| compound | space group | case | functional | result |
|---|---|---|---|---|
| zirconium nickel germanide Zr3Ni4Ge4 | Immm | +2.4% isotropic strain within the (001) plane | SOGGA | DOS near EF (about ±0.4 eV) 0.454 states/eV per atom |
| strontium copper gold arsenide Sr4CuAuAs2 | P4/mmm | - | HSE06 | computed lowest direct band-gap energy E_dir 0.683 eV; reciprocal of the direction-averaged inverse hole effective mass 0.123 m_e |